Simulation summary

## isolated slab with 6 metal-atom layers built from bulk P42/nmc Hf0.5Zr0.5O2 in the (101) orientation, indexed on a 3.6 × 3.6 × 5.2 Å cell, Hf and Zr in alternate planes, with 2 H2O taken up on each face, doped with 2 Gd for Hf and 1 O vacancy per 45 Å² cell, dopants in the outermost cation layer at the face with the higher vacuum level before doping
one-shot HSE06 on r2SCAN+rVV10 orbitals and geometries results
remark: the same calculation in r2SCAN+rVV10 missed its lab check
E_seg relative to the slab center (negative favors segregation): -0.322 eV per Gd